Calculated properties

* AgTcO4 (I41/amd), (301) surface: r2SCAN+rVV10 specific surface energy 0.3 J m-2
* AuGaTe2 (Ibam): r²SCAN magnetization M 0.0 Bohr magnetons per atom
* tetragonal LiNbOF4 (P4/n), temperature: 300: Boltzmann equation in PET-MAD, on a structure that the potential relaxed and DFT didn't wave-like tunneling fraction of κ_L at 300 K from the Boltzmann transport equation with a machine learning potential 16.20 %, τ_4ph⁻¹/τ_tot⁻¹ for heat-carrying phonons at T = 300 K (machine-learned potential, Boltzmann equation) 19.7 %, MLIP-BTE mean free path Λ_50 at 50% thermal conductivity accumulation at 300 K 4.3 nm, κ_L along a at 300 K (MLIP, BTE) 1.37 W m-1 K-1, lattice thermal conductivity along the b axis at 300 K from the Boltzmann transport equation with a machine-learning potential 1.37 W m-1 K-1, lattice thermal conductivity κ_L in the c direction at 300 K from the phonon BTE with a machine learning interatomic potential 4.21 W m-1 K-1
* NaCuO2 (Pnnm): r2SCAN+U modulus of rigidity 39 GPa, E 99 GPa
* Cs6Al4O8(O2) (Imm2): r²SCAN magnetization M 0.0 Bohr magnetons per atom
* Ba2MgSb2O8 (C2/m): r²SCAN mean atomic volume 16 Å³/atom
* tetragonal MnCo3 (I4/mmm): r²SCAN energy advantage of parallel spin alignment over the best alternative arrangement 251.2 meV per magnetic atom
* Mg2PbBi2 (P-3m1): r2SCAN+rVV10 modulus of rigidity 24 GPa, E 60 GPa
* cubic CsTlNi2Mo3O12 (P213): r2SCAN+U mean atomic volume 16 Å³/atom
* tetragonal BaAl2Ge2 (I4/mmm): GGA-PBEsol modulus of rigidity 26 GPa, E 67 GPa
* trigonal Pt(SO4)2 (P-3): HSE theoretical E_g^dir 3.49 eV
* monoclinic Na2Si2O5 (P21): r²SCAN bulk modulus K 47 GPa
* marcasite-type FeP2 (Pnnm): r²SCAN formation energy from the elements -0.4 eV per atom; vs measured: formation enthalpy = -52.8 kcal/mol (298 K)
* orthorhombic Bi2SnS4 (Pnma): r²SCAN mean atomic volume 27 Å³/atom
* Bi4Te (P3m1): r2SCAN+rVV10 ρ_calc 9.13 g/cm3, energy relative to competing phases 21 meV atom⁻¹, E_coh per atom 2.59 eV per atom, density of states at the Fermi level 0.059 per eV per atom
* triclinic Pb6Bi4SnTe11Se2 (P-1): r²SCAN theoretical E_g^dir 0.89 eV